Computed values

RPBE predicts that monoclinic TaW in #10 has a density of states within about 0.2 eV of the Fermi level of 0.779 states/eV per atom.

r²SCAN predicts that a sheet of Bi6SSe4Te4 has a formation energy of -0.35 eV/atom.